wurtzite AlN (space group P63mc), Re on Al's site, net spin 0 μB at charge +4 and 1 μB at charge +3 / r2SCAN meta-GGA (remark: an unsure charge correction; one charge would lose its carrier to a band) / mass-weighted lattice relaxation ΔQ between the +4 and +3 charge states: 1.11 amu^½ Å / ΔR_max between charge states +4 and +3: 0.07 angstrom
beta-Si3N4 (0001) (clean surface), Si atom (in C6H17N2Si; bonded to 2 C and 2 N, and to N of the surface) of reacted SiMe2(NMe2)2 (split into C6H17N2Si (on N and Si) and H (on N)), 0.67 nm⁻² coverage / PBEsol ΔSCF on r2SCAN+rVV10 geometries (remark: its lab check passed, but had no case like this; the surface is metastable, as it has a lower form; other products may be lower) / Si 2p3/2 binding energy (referenced to the vacuum level of the adsorbate-free surface, calibrated to one measured line): 107.51 eV / ΔBE(Si 2p3/2) vs. the substrate peak: 0.79 eV
tetragonal strontium titanate, iridium at the titanium position, charge state 0, total spin 1/2, approximate point group C1 / PBEsol on HSE06 geometries (remark: some of the distortion may be the host's own) / total spin population on the Ir atoms: 0.53 electrons / total spin population on the O atoms: 0.45 electrons / total spin population on the Sr atoms: 0.01 electrons / total spin population on the Ti atoms: 0.02 electrons
aqueous species Hf(C2H4NO2)(OH)2(H2O)3⁺, pentagonal bipyramidal, singlet, ligand bound by 1 amine N and 1 carboxyl O; ligand, in any protonation state: glycinate / B3LYP-D4/C-PCM with no outer waters / oxygen–hydrogen bond length for the most positive hydrogen: 0.971 angstrom / zero-point energy (ZPE): 441.4 kJ/mol / Hf coordination number: 7
amorphous In-Ga-Zn oxide (In:Ga:Zn = 2:3:1), Ga atom (bonded to 4 O; 3.27 Å from the defect) at an O vacancy (charge +2; the missing O was bonded to 2 In and 2 Ga; nearest metals Ga at 2.1 Å, In at 2.3 Å, Ga at 2.4 Å, In at 2.7 Å and Ga at 3.3 Å) / r2SCAN meta-GGA (remark: not checked against measurements; a learned potential made the glass; without the cell's charged background, about 0.2 eV higher per unit of positive charge; with the core hole its sign may differ) / Ga 1s BE shift (initial state only) vs. mean Ga BE of the defect-free film: 0.12 eV / initial-state Ga 1s core-level binding energy shift relative to the same atom in the defect-free structure: 0.33 eV
hydrogen interstitial defect in a-In-Mg-O, In/Mg = 5/1, mean across samples, EF at CBM, reservoir ½H2 / HISS (remark: a learned potential made the glass; not checked against measurements) / min. E_f over sites (charge state +1): -1.19 eV / defect formation energy at the lowest-energy site (q = -1, only the hydride counted for q = -1): 0.70 eV
wurtzite AlN alloyed with Mg and W at 12.5% and 4.17% of the cation sites, respectively, zero pressure, single Al40Mg6W2N48 SQS realization, uniform (no nucleation or domain walls) switching through the layered hexagonal structure / r2SCAN+rVV10 (remark: not checked against measurements) / ferroelectric switching barrier: 136.5 meV per formula unit / energy difference between the reversed and initial states at fixed dopant positions: 2.8 meV per formula unit / switched charge density along c divided by two (Ps): 126.1 μC/cm2
bismuth in place of an hafnium atom in amorphous Hf41Si11N48, averaged over sites / r2SCAN meta-GGA (remark: a learned potential made the glass) / q_Bader(Bi): 0.40 e / VB(Bi): 24.5 Å3 / Bi magmom: 0 μB / dNN of Bi: 2.37 angstrom
dissociation of adsorbed CH3OH into adsorbed CH3O and H on Rh(111) at an EtCp precoverage of 1.9 nm⁻², in-plane cell area 1.57 nm² / RPBE//rev-vdW-DF2 / barrier height from the adsorbed reactant to the transition state: 1.10 eV / reverse activation energy relative to the separately adsorbed products: 0.67 eV
gas-phase dissociation MoCpBr2 → MoCpBr + Br / CCSD(T)//ωB97X-D3(BJ) (remark: not checked against measurements) / ΔE_diss(0 K): 3.31 eV
cleavage of the Si–Si bond in the Si cluster model Si(SiH3)F2-SiH3 by aqueous F⁻, 4 extra explicit H2O, [etchant] = 1 M, associative pathway / PBE0-D3(BJ)/SMD//B3LYP-D4 (remark: this method missed its lab check) / G_rel of the reactant complex (RC) at 25 °C, with the infinitely separated reactants set to zero: 31.0 kJ/mol / Gibbs free energy at 25 °C of adduct intermediate Int1 referenced to the infinitely separated reactants: -8.1 kJ/mol / ΔG of the second intermediate vs. separated reactants (bond broken, new group bound to the center, 25 °C): 56.8 kJ/mol / G(TS3) − G(separated reactants) at 25 °C for forming the Si–O bond with 2 H transfers: 52.8 kJ/mol / product-complex free energy at 25 °C, referenced to the free reactants: -109.3 kJ/mol
aqueous cleavage of the Ge-O bond of GeH2(GeH3)-OH (a cluster model of germanium) by water, associative mechanism, in pure water, 3 extra water molecules treated explicitly / ωB97M-V/C-PCM//B3LYP-D4 (remark: this method missed its lab check; the change with temperature is unreliable) / lg(k/s⁻¹) per bond from Eyring theory in pure H2O at 80 °C: -4.4 / lg(k/s⁻¹) per bond from Eyring theory in pure H2O at 160 °C: -2.7
clean NiO(100), ligand transfer O* + CCl4 → O-CCl3* + Cl*, which hands Cl to a top Ni atom (originally bonded to 5 O), surface area of 1.38 nm² per cell / r2SCAN+rVV10 (remark: other bonds change too) / zero-point contribution to the reaction energy, referenced to the separated reactants and taken to the product: 0.03 eV
amorphous multicomponent oxide with In, Ga and Zn cations in a mole ratio of 1:1:2, O atom (bonded to 1 Ga and 3 Zn; 2.98 Å from the defect) at an O vacancy (charge 0; the missing O was bonded to 1 Ga and 3 Zn; nearest metals Ga at 1.4 Å, Zn at 1.7 Å, Zn at 1.7 Å, Zn at 2.3 Å and Zn at 3.3 Å) / r2SCAN meta-GGA (remark: such values missed their lab check; a learned potential made the glass) / ¹⁷O QCC (C_Q): -2.44 MHz / asymmetry parameter of the nuclear quadrupole interaction: 0.54
aluminum-doped ZnSe (F-43m) with a dopant concentration of 6.9×10²⁰ atoms/cm³ (3.12% of the zinc replaced), without spin-orbit coupling, periodic arrangement of neutral dopant atoms, undoped bulk r2SCAN cell dimensions / r2SCAN meta-GGA (remark: not checked against measurements) / rms electron–defect scattering matrix element of the dopant multiplied by supercell volume Ω, for q = 0.55 Å⁻¹ at 1.38 eV from the conduction band edge: 29 eV Å³
a-GaZnO (Ga:Zn = 1:2), O vacancy holding one H (charge 0; as H on metal; the missing O was bonded to 1 Ga and 2 Zn; nearest metals Zn at 1.2 Å, Ga at 1.7 Å, Zn at 2.5 Å, Zn at 3.3 Å and Ga at 3.4 Å) / HSE06 on r2SCAN geometries (remark: not checked against measurements; a learned potential made the glass; it may ionize in a larger cell; this form is never the stable one in HSE06) / rms width of the whole ESR spectrum from In, Ga and H hyperfine coupling: 75.8 mT / overall ESR hyperfine broadening from In, Ga and H nuclei (standard deviation σ, single dominant nucleus excluded): 3.6 mT / spin PR (fraction of the ~160-atom supercell): 0.041
Fe_4 on Si(111):CH3, one CH3 per outermost Si atom, lowest total energy among the structures sampled, no cluster-surface reaction / HSE06+D3(BJ)//r2SCAN+rVV10 (remark: the same calculation in r2SCAN+rVV10 missed its lab check; may include a change of the surface itself; an atom lies within the surface; the lowest form lies wholly beneath the top layer; the flat form isn't level) / per-atom dissociation energy of the supported cluster into isolated adatoms: 0.17 eV / mean adsorption energy per atom relative to free atoms (positive = exothermic): 2.28 eV / energy cost of dividing into two surface-bound clusters with 2 and 2 atoms: 0.24 eV
SiMe3(NMe2) adsorbed on GaN(10-10), with one F on each top Ga and one H on each top N, undissociated, 1.01 molecules/nm² / r2SCAN+rVV10 / shortest nonbonded H···Ga distance between adsorbate H and surface Ga: 3.08 angstrom
Ir(MeCp)(chd) adsorbed on Ir(211) precovered with 7.7 CO per nm², 1.82 nm² cell, chd: 1,3-cyclohexadiene / rev-vdW-DF2 (remark: an adsorbate's ring lies on the surface, and has nearly left its metal) / d_min(Ir_ads-Ir_surf): 2.59 angstrom / shortest C–Ir bond length between adsorbate and surface: 2.12 angstrom / maximum C-C bond length within the adsorbate: 1.54 angstrom / longest Ir-C bond length in the adsorbate: 2.27 angstrom
polar orthorhombic hafnium oxide (space group Pca2_1, No. 29), complex of silicon at the hafnium position and tantalum at the hafnium position, charge +1, C1 symmetry, atom: the defect's Si, with 4 O as neighbours / r2SCAN meta-GGA (remark: the structure may be metastable in r2SCAN) / largest wavenumber from the one-atom partial Hessian (rest of the lattice frozen): 622 cm^-1 / second-highest vibrational wavenumber from the single-atom partial Hessian (all other atoms frozen): 593 cm^-1 / lowest principal Einstein frequency of the atom with the rest of the lattice held fixed: 502 cm^-1
the gas-phase reaction InMeF2 → InF2 + Me / a collision-limit estimate on PBE0-D3(BJ) (remark: not checked against measurements) / upper-bound log10 k(p→∞) at 200 °C, with k in s⁻¹: -10.8 / upper-bound log10 k(p→∞) at 300 °C, with k in s⁻¹: -5.8 / upper-bound log10 k(p→∞) at 400 °C, with k in s⁻¹: -2.3
indium phosphide, silver at the indium position, total magnetic moment 2 μB for q = 0 and 1 μB for q = -1 / r2SCAN meta-GGA (remark: such barriers missed their lab check, and real ones can be far lower) / Eb (Marcus), electron capture, q = 0: 1.54 eV / Marcus barrier height for hole trapping at the defect with charge -1: 0.10 eV
reactant complex of the gas-phase protolysis W((CH3)3CN)2(N(CH3)2)2 + HCOOH → W((CH3)3CN)2(N(CH3)2)(HCOO) + HN(CH3)2, spin-zero state / ωB97X-D3(BJ) / entropy relative to the separated reactants at 298 K and 1 bar: -169.4 J/(mol K) / Σq_Hirshfeld (atoms of reactant 1): 0.10 e
gas-phase dissociative electron attachment e⁻ + YCl2(OSiMe3) → YCl(OSiMe3) + Cl⁻ / ωB97M-V//ωB97X-D3(BJ) (remark: not checked against measurements) / reaction threshold energy from thermochemistry at 0 K: 1.78 eV
a-GaZnO (Ga:Zn = 2:1), O atom (bonded to 2 Ga and 1 Zn; 3.89 Å from the defect) at interstitial H (charge -1; as H on metal; nearest metals Ga at 1.6 Å, Zn at 1.8 Å, Ga at 2.9 Å, Ga at 3.2 Å and Zn at 3.2 Å) / r2SCAN meta-GGA (remark: such values missed their lab check; a learned potential made the glass; usually not the lowest form at this charge) / ¹⁷O QCC (C_Q): 4.69 MHz / asymmetry parameter of the nuclear quadrupole interaction: 0.66
bixbyite indium oxide, yttrium at the indium position, on In bonded to 6 O at 2.19 Å on average, magnetization 1 μB per cell at charge +1 and 0 μB per cell at charge 0 / DD-r2SCAN + one-dimensional multiphonon theory with HSE06 coupling (remark: the host also self-traps holes; from an extrapolated curve; such values missed their lab check badly, and real capture can be far faster) / direct multiphonon hole capture cross-section at 300 K, charge state 0: 9.2e-16 cm²
dissociation of adsorbed SiH(CH3)3 to adsorbed Si(CH3)3 and H on Ru(0001) with 2.5 preadsorbed acetylacetonate ligands per nm², 1.59 nm² cell, acac: acetylacetonate / rev-vdW-DF2 (remark: this method missed its lab check on clean surfaces' barriers; the barrier may be far too high, as the top wasn't joined to the reactant; no saddle, as the path falls straight to the products) / barrier along the proposed path, relative to the adsorbed reactant: 0.42 eV
a-InZnO (In:Zn = 1:5), O atom (neighbours Zn at 1.94 Å (which has 4 O), Zn at 1.94 Å (4 O), In at 2.06 Å (5 O)), defect-free, melt-quenched sample 6, broadened by 1 eV, energy scale aligned to the experimental peak of ZnO / r2SCAN with half a core hole (remark: such values missed their lab check; a learned potential made the glass) / O K-edge absorption onset at a cross section of 0.25 Mb: 531.48 eV / O K-edge XAS centroid (528–548 eV): 538.39 eV / O K-edge NEXAFS peak energy (sole peak): 536.3 eV
the aqueous cleavage of the B-N bond of B(NH2)(OH)-NHB(NH2)2 (a cluster model of boron nitride) by water (helped by H3PO4), 3 further explicit waters, etchant at 1 mol/L, associative path / ωB97M-V/SMD//B3LYP-D4 (remark: this method missed its lab check; probably overstates the barrier, as another protonated group would leave first) / free energy of activation ΔG_act (25 °C, max. rise from reactants or any prior minimum): 35.5 kJ/mol / log₁₀(k_TST/s⁻¹) per bond (25 °C, [etchant] = 1 M): 6.6
SnS-type monolayer of Sn2STe (Sn and S above, Sn and Te below), uniform polarization reversal at fixed lattice / r2SCAN+rVV10 (remark: not checked against measurements; the gap closes away from the polar form, so it's sensitive to the k-mesh) / FE switching barrier height: 183.79 meV per 4-atom cell
Si–N bond rupture upon HF attack on the silicon nitride model compound Si(OH)3-NH2 in aqueous media, 2 extra explicit H2O, [etchant] = 1 M, associative pathway / ωB97M-V/SMD//B3LYP-D4 (remark: this method missed its lab check) / relative electronic energy of the pre-reactive complex (separated reactants set to zero): -63.9 kJ/mol / electronic energy change from the separated reactants to the first transition state (forming the Si-F bond): -53.1 kJ/mol / electronic energy of the intermediate adduct with respect to the isolated reactants: -119.4 kJ/mol / electronic energy of TS2 (Si-N bond cleavage) relative to the separated reactants: -91.6 kJ/mol / electronic energy of the post-reactive complex measured from the reactants at infinite separation: -109.3 kJ/mol
hydroxylated α-quartz SiO2(0001) with 9.7 geminal silanols per nm², etch step (*O)SiF3 + HF(g) + NH3(g) → *OH + NH3(g) + SiF4(g) (HF breaking the last Si-O back bond, with NH3 as the proton's relay; once the site has reacted with 1 HF), surface area of 1.44 nm² per cell / ωB97M-V//r2SCAN+rVV10 (remark: r2SCAN+rVV10 missed its lab check on barriers; a barrierless path may exist; a lower path may exist) / Ea from an intermediate: 1.25 eV / transition-state energy relative to the separated reactants: -0.44 eV / barrier for the reverse step, starting from an intermediate: 0.91 eV / max_(i<j) (Ej − Ei) along the reaction path, including desorption: 1.52 eV